Simulation summary

Task: estimate the DD-RSH-CAM result for a Ni interstitial in β-Ga2O3.
Answer: nearest-neighbour Ni–O distance, charge state +4 1.94 Å, nearest-neighbour Ni–O distance, charge state +3 1.83 Å, nearest-neighbour Ni–O distance, charge state +2 1.91 Å and nearest-neighbour Ni–O distance, charge state +1 1.84 Å

Q: What does r²SCAN give for Ni on Te's site in α-TeO2 (space group P41212) (remark: this charge state isn't settled)?
A: The nearest-neighbour Ni–O distance, charge state -3 is 1.93 Å and the distance of the Ni atom from the lattice site, charge -3 is 0.75 Å.

Q: What does HSE give for Ni on Zr's site in ZrO2 (space group P42/nmc)?
A: The nearest-neighbour Ni–O distance, charge state +6 is 1.80 Å, the distance of the Ni atom from the lattice site, charge +6 is 0.58 Å, the nearest-neighbour Ni–O distance, charge state +4 is 1.79 Å, the distance of the Ni atom from the lattice site, charge +4 is 0.44 Å, the nearest-neighbour Ni–O distance, charge state +3 is 1.81 Å and the distance of the Ni atom from the lattice site, charge +3 is 0.41 Å.